antifluorite potassium selenide(111) (slab thickness = 4.3 Å) was studied in PBE+D3, where its ionization energy equals 3.27 eV.
The (11-20) surface of rhombohedral CsGeBr3 in R3m (12.0 Å film) was studied in DFT (PBE), where its ionization energy equals 5.71 eV.
Within DFT (LDA), a freestanding sheet of HfSTe (+2% in-plane biaxial strain) (remark: doubtful) is found to have an ionization energy of 5.04 eV.
A freestanding sheet of 2H-WSSe (3-layer-thick film) was studied in DFT (r2SCAN) (remark: doubtful), where its ionization energy equals 5.86 eV.
Within DFT (r2SCAN), ordered Cd0.5Hg0.5S(100) in No. 29 (slab thickness = 10.8 Å) is found to have an ionization energy of 6.02 eV.
A freestanding sheet of ordered MoSe0.25S0.75Te was studied in DFT (PBEsol) (remark: doubtful), where its ionization energy equals 5.82 eV.
ordered Mg0.4Cd0.2Zn0.4Te(010) in No. 44 (slab thickness = 8.9 Å) was studied in DFT (r2SCAN), where its ionization energy equals 5.70 eV.
Within DFT (PBE), the (10-10) surface of Sc2InN3 in P-3m1 (8.4 Å film) is found to have an ionization energy of 3.42 eV.
Within DFT (PBE), the (010) surface of CdZnO2 in Cm (8.6 Å film) is found to have an ionization energy of 5.71 eV.
Within PBE+D3(BJ), a sheet of BiSbS3 in P21/m (1 layer) is found to have an ionization energy of 5.94 eV.
Within DFT (PBEsol), Sr3P4(010) in No. 43 (slab thickness = 8.6 Å) is found to have an ionization energy of 3.22 eV.
Within HSEsol, CuPt-ordered In0.5Ga0.5As(11-20) in No. 160 (slab thickness = 8.4 Å) is found to have an ionization energy of 5.38 eV.